## 4H-SiC, Mg$_{\mathrm{Si}}$–Ti$_{\mathrm{Si}}$ pair, 4H polytype, charge 0, spin 1, on the quasi-cubic site of Si and the quasi-cubic site of Si, about C1 symmetry, nucleus: C with 3 Si at 1.83 to 1.85 Å and 1 Mg at 2.12 Å, 3.43 Å from the atom with the most spin
hybrid DFT (HSE06) results
remark: the ground state is unsure
¹³C isotropic hyperfine parameter a$_{iso}$: 15.6 MHz
dipolar ¹³C hyperfine coupling constant T (A∥ = a$_{iso}$ + 2T): 12.4 MHz
atomic spin population (Voronoi partitioning): 0.258 electrons
net s-electron spin within the atom's projector augmented-wave sphere: 0.009 electrons
site-projected net spin of p character (PAW sphere): 0.143 electrons